DFT results

| compound | symmetry | system | theory | off-centre shift of bismuth relative to the lattice site [Å] |
|---|---|---|---|---|
| wurtzite ZnO | P63mc | Bi dopant on a Zn site (Bi_Zn), defect charge of +1 | r2SCAN | 0.00 |